Simulation summary

[HSE06-D3(BJ)//r²SCAN+rVV10 with a ωB97M-V cluster correction] otherwise Cl-covered Si(001)-2×1, reaction Si(SiH3)4(g) → Si(SiH3)3* + SiH3* (dissociative adsorption) at the two atoms of one dimer (bare Si and bare Si), 2.36 nm² cell (remark: r2SCAN+rVV10 missed its lab check on barriers): activation barrier (from the adsorbed state) = 1.43 eV, transition-state energy (relative to the separated reactants) = 0.12 eV, reverse barrier = 2.36 eV, overall barrier (largest rise from any state to a later one) = 1.43 eV